{"formula": "LaIrZnGe₂", "sg": "I-4m2", "xc": "r²SCAN", "nearest neighbours (Ir–Ge) [Å]": 2.51, "nearest neighbours (Zn–Ge) [Å]": 2.51, "nearest neighbours (La–Ge) [Å]": 3.24}
{"formula": "Rb3VO(CO3)(O2)2", "sg": "Cm", "xc": "r²SCAN", "nearest neighbours (C–O) [Å]": 1.26, "nearest neighbours (O–O) [Å]": 1.45, "nearest neighbours (V–O) [Å]": 1.62, "nearest neighbours (Rb–O) [Å]": 2.80}
{"formula": "TaMn₅Al₄", "sg": "P4/mmm", "xc": "r²SCAN", "nearest neighbours (Mn–Al) [Å]": 2.65, "nearest neighbours (Ta–Ta) [Å]": 2.79}
{"formula": "Rb₂ZrTe₃", "sg": "P2₁/c", "xc": "r2SCAN+rVV10", "nearest neighbours (Zr–Te) [Å]": 2.83, "nearest neighbours (Rb–Te) [Å]": 3.50}
{"formula": "cubic Laves phase NbBe₂", "xc": "r²SCAN", "nearest neighbours (Be–Be) [Å]": 2.31, "nearest neighbours (Nb–Be) [Å]": 2.71}
{"formula": "HfFe₆Sn₆", "sg": "P6/mmm", "xc": "r²SCAN", "nearest neighbours (Fe–Fe) [Å]": 2.68, "nearest neighbours (Fe–Sn) [Å]": 2.70, "nearest neighbours (Hf–Sn) [Å]": 2.92}
{"formula": "BaAgSi2", "sg": "Cmcm", "xc": "r²SCAN", "nearest neighbours (Si–Si) [Å]": 2.37, "nearest neighbours (Ag–Si) [Å]": 2.60, "nearest neighbours (Ba–Si) [Å]": 3.41}
{"formula": "LiGdCu₂As₂", "sg": "P-3m1", "xc": "r²SCAN", "nearest neighbours (Cu–As) [Å]": 2.43, "nearest neighbours (Li–Cu) [Å]": 2.62, "nearest neighbours (Gd–As) [Å]": 2.97}
{"formula": "Na3Ba2NpO6", "sg": "C2/m", "xc": "r²SCAN", "nearest neighbours (Np–O) [Å]": 2.15, "nearest neighbours (Na–O) [Å]": 2.36, "nearest neighbours (Ba–O) [Å]": 2.64}
{"formula": "LaTiSi", "sg": "P4/nmm", "xc": "r²SCAN", "nearest neighbours (Ti–Si) [Å]": 2.68, "nearest neighbours (La–Si) [Å]": 3.14}
{"formula": "KEu(SO4)2·H2O", "sg": "P21/c", "xc": "r²SCAN", "nearest neighbours (H–O) [Å]": 0.97, "nearest neighbours (S–O) [Å]": 1.46, "nearest neighbours (Eu–O) [Å]": 2.36, "nearest neighbours (K–O) [Å]": 2.74}
{"formula": "MnPt₅", "sg": "P-62m", "xc": "r²SCAN", "nearest neighbours (Pt–Pt) [Å]": 2.76, "nearest neighbours (Mn–Pt) [Å]": 2.77}
{"formula": "C15H18N2O", "sg": "P-1", "xc": "r2SCAN+rVV10", "nearest neighbours (H–N) [Å]": 1.03, "nearest neighbours (C–H) [Å]": 1.08, "nearest neighbours (C–N) [Å]": 1.33, "nearest neighbours (C–O) [Å]": 1.36, "nearest neighbours (C–C) [Å]": 1.38}
{"formula": "K₂NaSnCl₅", "sg": "Cmc2₁", "xc": "r2SCAN+rVV10", "nearest neighbours (Sn–Cl) [Å]": 2.63, "nearest neighbours (Na–Cl) [Å]": 2.69, "nearest neighbours (K–Cl) [Å]": 3.01}
{"formula": "Rb3Cr2US6", "sg": "C2/m", "xc": "r²SCAN", "nearest neighbours (Cr–S) [Å]": 2.53, "nearest neighbours (U–S) [Å]": 2.73, "nearest neighbours (Rb–S) [Å]": 3.19}
{"formula": "Pd₅Pt₄Au", "sg": "P4/mmm", "xc": "r²SCAN", "nearest neighbours (Pd–Pt) [Å]": 2.77, "nearest neighbours (Au–Au) [Å]": 2.78}